Computed values

With optPBE-vdW, we obtain for Bi incorporated on the Ni sublattice (Bi_{Ni}) in WNiO4 (space group P2/c) (1 of 4 replaced) (remark: not the ground state) a net spin magnetization integrated over the cell of 5 μ_B and a largest atomic spin magnetic moment of 1.441 μ_B.

Calculations on Si incorporated on the N sublattice (Si_{N}) in cubic antiperovskite Sr3NBi (1 of 7 replaced) with GGA-PBEsol yield a substitution energy of 3.5 eV.

Calculations on Ge incorporated on the Nb sublattice (Ge_{Nb}) in wolframite-type NbScO4 (1 of 8 replaced) with r2SCAN meta-GGA yield a cell parameter a of 4.806 angstrom, a b lattice parameter of 5.660 angstrom, a unit-cell parameter c of 5.084 angstrom, an average nearest-neighbor distance at the 6-coordinate dopant site of 1.911 angstrom and a change in cell volume per atom of -0.975 %.

With BEEF-vdW, we obtain for Zn substituting for Cu in Ti2Pt2NiCuAl2 (space group P-4m2) (1 in 4) (remark: doubtful: it includes the strain energy of another functional's geometry) a substitution energy of 0.2 eV.

With r2SCAN+D3(BJ)-ATM, we obtain for a neutral N-on-Si antisite defect (N_{Si}) in Ti2SiN (space group P6_3/mmc) (32-atom supercell, elemental reference states) a defect formation energy of 1.1 eV.

With HSE06 hybrid DFT, we obtain for the (110) face of GaRh2Mn (space group Fm-3m) (6.3 Å thick film) (remark: doubtful: it includes the strain energy of another functional's geometry) a surface formation energy of 1.9 J/m².

Calculations on the (001) face of NbCa2N3 (space group C2/c) (5.3 Å thick film) with DFT-LDA yield a computed band-gap energy of 1.9 eV.

Calculations on Li6AsPS2Se6 (space group Cm) with LAK yield a computed band-gap energy of 2.2 eV.

With SevenNet-0 (machine-learned potential), we obtain for the (101) face of AgLuTe2 (space group P-42_1m) (7.7 Å thick film) a surface formation energy of 0.3 J/m².

With r2SCAN meta-GGA, we obtain for the (110) face of Heusler GaCo2Ta (8.3 Å thick film) (remark: doubtful) a total magnetic moment per atom of 0.3 μB per atom.

With r2SCAN meta-GGA, we obtain for NiPdSb (space group F-43m) a formation energy from the elements of -0.2 eV/atom.

Calculations on CuCs2Fr2Br3 (space group Cmmm) with MS1 (remark: doubtful) yield a mh* (harmonic average over directions) of 3.314 m0.